Computed values

Within HSE, a La-for-Hf substitution paired with an O-site vacancy (LaHf–VO) in monoclinic HfO₂ (O site surrounded by 3 Hf atoms averaging 2.08 Å away, m_tot(q = +2) = 1 μB, m_tot(q = +1) = 0 μB) (remark: the host also self-traps holes; such energies were too low in their lab check) is found to have a vertical photoionization energy (hole release from charge +2) of 1.64 eV.